Simulation summary

Within HISS, Ga substituting for Si near the SiO₂/Al₀.₂₅Ga₀.₇₅N interfaces on both polar faces (Al₀.₂₅Ga₀.₇₅N(0001) metal face/a-SiO₂ interface 1, 6.0 Å into the SiO₂, at a site bonded to 4 O) (remark: one site in one model; shallow levels aren't counted; includes a wider rearrangement of the stack) is found to have a lowest-energy charge state with the Fermi level at the Al₀.₂₅Ga₀.₇₅N valence band edge of 1 e and a q (EF at Al₀.₂₅Ga₀.₇₅N CBM) of -1 e.